Simulation summary

Formula	Space group	Case	Theory	Remark	Workfunction [eV]
ZrNi2Ga	-	(110) film, about 8 Å thick, with Ge for the outermost Ga	MVS	-	3.8
Pt6Zn5Zr (010) surface	Cmmm	6.0-Å-thick slab	HISS	-	4.7
MoSn5 (100) surface	I4/mcm	3.6-Å-thick slab	r2SCAN	-	4.5
Ti2Ga3	P4/m	(100) surface, 9.3 Å film	r2SCAN+SOC	-	4.1
Au6CuSn12 (10-11) surface	R-3	7.7-Å-thick slab	PBEsol	-	4.2
Ti2TaSi2	P4/mbm	(100) surface, 10.0 Å film	PBEsol	-	4.2
NbRh3Ti2 (110) surface	P4/mmm	4.1-Å-thick slab	PBEsol	-	4.3
Sr2CaMg3	-	(110) film, about 9 Å thick (on the ordered crystal's own axes), with Ba for the outermost Ca	r2SCAN	-	2.8
CuGaPt2 (100) surface	I4/mmm	6.0-Å-thick slab	LDA	-	5.2
MnSb2Sr (100) surface	P4/nmm	6.5-Å-thick slab	BLYP	not the ground state	2.9
La6GaSn2	P-62m	(10-10) surface, 21.2 Å film	AM05	-	1.7
TiZn3Zr2 (101) surface	P4/mmm	6.1-Å-thick slab	LDA	-	4.0
Co2Y3 (10-11) surface	P-3m1	9.8-Å-thick slab	LDA	-	3.2
Si4Y3Zn2 (010) surface	C2/m	8.1-Å-thick slab	HSE06	-	4.0
ZrGe3	-	(001) film, about 10 Å thick	LDA	-	4.4
Al3Ni2Pd (110) surface	P4/mmm	8.2-Å-thick slab	r2SCAN	-	4.8
MnMoSc2 (110) surface	P4mm	4.3-Å-thick slab	r2SCAN+rVV10	-	3.8
BaIn4Sb2 (010) surface	C2/m	10.2-Å-thick slab	PBEsol	-	3.8
Mn3Ni5Pt2 (110) surface	Pmmm	6.3-Å-thick slab	HSE03	doubtful: the k-mesh, or the interpolation on it, may be too coarse	4.4
Ta4In	C2/m	(100) surface, 13.5 Å film	HSE06	-	4.3
TaNiSi	P-62m	(10-10) surface, 15.9 Å film	HSE06	-	3.8
Sc4Zn3Si	R-3m	(10-10) surface, 6.7 Å film	r2SCAN	-	3.6
orthorhombic MnNiGe	Pnma	(010) surface, 7.3 Å film	HSE06	-	4.6
V5Cr4	I4/mmm	(110) surface, 18.4 Å film	r2SCAN	-	4.9